First-principles data

Compound  Symmetry  Method  Result
ZrScAs$_2$  R$\bar{3}$m  r2SCAN  plasma frequency 4.82 eV; rms Fermi velocity 6.40 ×10⁵ m/s; resistivity times mean free path 14.4 ×10⁻¹⁶ Ω m²; lowest plasma frequency 4.56 eV; highest plasma frequency 4.94 eV; resistivity times mean free path along best axis 13.8 ×10⁻¹⁶ Ω m²
Au$_7$Sb$_3$  Immm  r2SCAN  plasma frequency 6.15 eV; rms Fermi velocity 8.73 ×10⁵ m/s; resistivity times mean free path 12.5 ×10⁻¹⁶ Ω m²; lowest plasma frequency 5.27 eV; highest plasma frequency 6.87 eV; resistivity times mean free path along best axis 10.9 ×10⁻¹⁶ Ω m²
Y6Fe2Sb  Immm  r2SCAN  plasma frequency 1.43 eV; rms Fermi velocity 1.79 ×10⁵ m/s; resistivity times mean free path 48.1 ×10⁻¹⁶ Ω m²; lowest plasma frequency 1.08 eV; highest plasma frequency 1.77 eV; resistivity times mean free path along best axis 33.4 ×10⁻¹⁶ Ω m²
AlAu$_3$Nb$_{12}$  Pmmm  r2SCAN  plasma frequency 2.41 eV; rms Fermi velocity 1.69 ×10⁵ m/s; resistivity times mean free path 16.2 ×10⁻¹⁶ Ω m²; lowest plasma frequency 1.99 eV; highest plasma frequency 2.74 eV; resistivity times mean free path along best axis 13.4 ×10⁻¹⁶ Ω m²
Nd3AlC  Pm-3m  r2SCAN  plasma frequency 1.75 eV; rms Fermi velocity 3.03 ×10⁵ m/s; resistivity times mean free path 51.2 ×10⁻¹⁶ Ω m²
Ba2Pd5Sb4  Fmmm  r2SCAN+rVV10  plasma frequency 2.97 eV; rms Fermi velocity 4.88 ×10⁵ m/s; resistivity times mean free path 28.8 ×10⁻¹⁶ Ω m²; lowest plasma frequency 2.88 eV; highest plasma frequency 3.11 eV; resistivity times mean free path along best axis 26.0 ×10⁻¹⁶ Ω m²
LaRhAs  P63/mmc  r2SCAN  plasma frequency 4.16 eV; rms Fermi velocity 4.27 ×10⁵ m/s; resistivity times mean free path 13.9 ×10⁻¹⁶ Ω m²; lowest plasma frequency 1.43 eV; highest plasma frequency 4.99 eV; resistivity times mean free path along best axis 9.83 ×10⁻¹⁶ Ω m²
Ga$_4$CuLa$_5$  P4/mmm  r2SCAN  plasma frequency 3.16 eV; rms Fermi velocity 3.62 ×10⁵ m/s; resistivity times mean free path 22.4 ×10⁻¹⁶ Ω m²; lowest plasma frequency 2.71 eV; highest plasma frequency 3.37 eV; resistivity times mean free path along best axis 19.5 ×10⁻¹⁶ Ω m²
Ru$_2$La$_5$  C2/c  r2SCAN  plasma frequency 1.95 eV; rms Fermi velocity 2.15 ×10⁵ m/s; resistivity times mean free path 30.2 ×10⁻¹⁶ Ω m²; lowest plasma frequency 1.77 eV; highest plasma frequency 2.22 eV; resistivity times mean free path along best axis 25.1 ×10⁻¹⁶ Ω m²
IrMgLa  Pnma  r2SCAN  plasma frequency 3.28 eV; rms Fermi velocity 4.32 ×10⁵ m/s; resistivity times mean free path 21.8 ×10⁻¹⁶ Ω m²; lowest plasma frequency 2.85 eV; highest plasma frequency 3.56 eV; resistivity times mean free path along best axis 17.1 ×10⁻¹⁶ Ω m²
IrLaGeP  P4/nmm  r2SCAN  plasma frequency 3.06 eV; rms Fermi velocity 4.63 ×10⁵ m/s; resistivity times mean free path 25.1 ×10⁻¹⁶ Ω m²; lowest plasma frequency 2.95 eV; highest plasma frequency 3.11 eV; resistivity times mean free path along best axis 24.9 ×10⁻¹⁶ Ω m²
FeCrV$_4$  P4/mmm  r2SCAN  plasma frequency 5.12 eV; rms Fermi velocity 4.34 ×10⁵ m/s; resistivity times mean free path 8.69 ×10⁻¹⁶ Ω m²; lowest plasma frequency 3.86 eV; highest plasma frequency 5.64 eV; resistivity times mean free path along best axis 7.01 ×10⁻¹⁶ Ω m²
YMg2Ni  Cmcm  r2SCAN  plasma frequency 3.42 eV; rms Fermi velocity 3.93 ×10⁵ m/s; resistivity times mean free path 18.4 ×10⁻¹⁶ Ω m²; lowest plasma frequency 2.66 eV; highest plasma frequency 4.20 eV; resistivity times mean free path along best axis 13.0 ×10⁻¹⁶ Ω m²
Sn$_4$Cu$_3$  R$\bar{3}$m  r2SCAN  plasma frequency 7.32 eV; rms Fermi velocity 11.1 ×10⁵ m/s; resistivity times mean free path 10.7 ×10⁻¹⁶ Ω m²; lowest plasma frequency 6.99 eV; highest plasma frequency 7.48 eV; resistivity times mean free path along best axis 10.2 ×10⁻¹⁶ Ω m²
Zn$_2$Ca$_2$Si$_3$  Cmcm  r2SCAN  plasma frequency 2.38 eV; rms Fermi velocity 4.55 ×10⁵ m/s; resistivity times mean free path 45.3 ×10⁻¹⁶ Ω m²; lowest plasma frequency 1.58 eV; highest plasma frequency 3.33 eV; resistivity times mean free path along best axis 26.6 ×10⁻¹⁶ Ω m²
RuNbGe  P$\bar{6}$2m  r2SCAN  plasma frequency 2.79 eV; rms Fermi velocity 2.44 ×10⁵ m/s; resistivity times mean free path 16.6 ×10⁻¹⁶ Ω m²; lowest plasma frequency 1.98 eV; highest plasma frequency 3.95 eV; resistivity times mean free path along best axis 8.76 ×10⁻¹⁶ Ω m²
Ba2IrAuC  P4/mmm  r2SCAN  plasma frequency 4.09 eV; rms Fermi velocity 5.82 ×10⁵ m/s; resistivity times mean free path 18.7 ×10⁻¹⁶ Ω m²; lowest plasma frequency 2.70 eV; highest plasma frequency 5.97 eV; resistivity times mean free path along best axis 9.46 ×10⁻¹⁶ Ω m²
GaRhCoNb  F$\bar{4}$3m  r2SCAN  plasma frequency 0.96 eV; rms Fermi velocity 1.99 ×10⁵ m/s; resistivity times mean free path 108 ×10⁻¹⁶ Ω m²; spin polarisation of current 100 %
Ga$_4$Pt$_3$MgSr$_2$  P$\bar{4}$m2  r2SCAN  plasma frequency 4.59 eV; rms Fermi velocity 5.53 ×10⁵ m/s; resistivity times mean free path 13.3 ×10⁻¹⁶ Ω m²; lowest plasma frequency 3.17 eV; highest plasma frequency 5.16 eV; resistivity times mean free path along best axis 10.5 ×10⁻¹⁶ Ω m²
Cu$_3$RhLa$_2$Sb$_4$  P$\bar{4}$m2  r2SCAN  plasma frequency 3.91 eV; rms Fermi velocity 5.10 ×10⁵ m/s; resistivity times mean free path 19.2 ×10⁻¹⁶ Ω m²; lowest plasma frequency 2.60 eV; highest plasma frequency 4.42 eV; resistivity times mean free path along best axis 15.8 ×10⁻¹⁶ Ω m²
Ni$_3$MnZrSc  R3m  r2SCAN  plasma frequency 3.56 eV; rms Fermi velocity 2.97 ×10⁵ m/s; resistivity times mean free path 12.5 ×10⁻¹⁶ Ω m²; lowest plasma frequency 3.35 eV; highest plasma frequency 3.66 eV; resistivity times mean free path along best axis 11.9 ×10⁻¹⁶ Ω m²
ZrMnAl2  Cmcm  r2SCAN  plasma frequency 3.07 eV; rms Fermi velocity 4.69 ×10⁵ m/s; resistivity times mean free path 27.2 ×10⁻¹⁶ Ω m²; lowest plasma frequency 2.64 eV; highest plasma frequency 3.46 eV; resistivity times mean free path along best axis 22.3 ×10⁻¹⁶ Ω m²
Ce2CuGe6  Amm2  r2SCAN  plasma frequency 2.65 eV; rms Fermi velocity 3.51 ×10⁵ m/s; resistivity times mean free path 29.4 ×10⁻¹⁶ Ω m²; lowest plasma frequency 1.76 eV; highest plasma frequency 3.08 eV; resistivity times mean free path along best axis 22.2 ×10⁻¹⁶ Ω m²
Y2Pd3PtGe4  P-4m2  r2SCAN  plasma frequency 4.87 eV; rms Fermi velocity 5.64 ×10⁵ m/s; resistivity times mean free path 12.4 ×10⁻¹⁶ Ω m²; lowest plasma frequency 3.96 eV; highest plasma frequency 5.27 eV; resistivity times mean free path along best axis 10.7 ×10⁻¹⁶ Ω m²
CdCu$_2$Pr$_2$  C2/m  r2SCAN  plasma frequency 3.61 eV; rms Fermi velocity 3.86 ×10⁵ m/s; resistivity times mean free path 15.9 ×10⁻¹⁶ Ω m²; lowest plasma frequency 3.20 eV; highest plasma frequency 4.05 eV; resistivity times mean free path along best axis 13.3 ×10⁻¹⁶ Ω m²
GaZnBa$_4$  P4/mmm  r2SCAN+rVV10  plasma frequency 2.88 eV; rms Fermi velocity 4.66 ×10⁵ m/s; resistivity times mean free path 28.7 ×10⁻¹⁶ Ω m²; lowest plasma frequency 1.35 eV; highest plasma frequency 3.39 eV; resistivity times mean free path along best axis 21.0 ×10⁻¹⁶ Ω m²
Cu$_2$AsO$_4$  I4$_1$/amd  r2SCAN+U  plasma frequency 1.97 eV; rms Fermi velocity 2.01 ×10⁵ m/s; resistivity times mean free path 27.1 ×10⁻¹⁶ Ω m²; lowest plasma frequency 0.39 eV; highest plasma frequency 2.40 eV; resistivity times mean free path along best axis 18.4 ×10⁻¹⁶ Ω m²
Hf5NbRu4  P4/mmm  r2SCAN  plasma frequency 4.09 eV; rms Fermi velocity 5.14 ×10⁵ m/s; resistivity times mean free path 16.1 ×10⁻¹⁶ Ω m²; lowest plasma frequency 2.96 eV; highest plasma frequency 4.56 eV; resistivity times mean free path along best axis 12.8 ×10⁻¹⁶ Ω m²
Pu$_2$PaLi$_3$Se$_6$  C2/m  r2SCAN  plasma frequency 0.53 eV; rms Fermi velocity 0.58 ×10⁵ m/s; resistivity times mean free path 113 ×10⁻¹⁶ Ω m²; lowest plasma frequency 0.33 eV; highest plasma frequency 0.65 eV; resistivity times mean free path along best axis 76.6 ×10⁻¹⁶ Ω m²
AgRh$_2$Sc$_4$  R$\bar{3}$m  r2SCAN  plasma frequency 3.92 eV; rms Fermi velocity 4.37 ×10⁵ m/s; resistivity times mean free path 14.6 ×10⁻¹⁶ Ω m²; lowest plasma frequency 3.82 eV; highest plasma frequency 3.97 eV; resistivity times mean free path along best axis 14.3 ×10⁻¹⁶ Ω m²
Sc4AgAu2Ga  R-3m  r2SCAN  plasma frequency 4.62 eV; rms Fermi velocity 5.07 ×10⁵ m/s; resistivity times mean free path 12.2 ×10⁻¹⁶ Ω m²; lowest plasma frequency 4.43 eV; highest plasma frequency 4.70 eV; resistivity times mean free path along best axis 11.7 ×10⁻¹⁶ Ω m²
Ca4PdAu  P4/mmm  r2SCAN  plasma frequency 3.24 eV; rms Fermi velocity 5.34 ×10⁵ m/s; resistivity times mean free path 25.7 ×10⁻¹⁶ Ω m²; lowest plasma frequency 3.19 eV; highest plasma frequency 3.33 eV; resistivity times mean free path along best axis 25.1 ×10⁻¹⁶ Ω m²